First-principles data

We ran HSE06, as a correction to r²SCAN on the (11-20) double perovskite La2MgGeO6 surface and found that its HSE06 electron affinity is 1.27 eV and its HSE06-calculated ionization energy (IE) is 7.38 eV.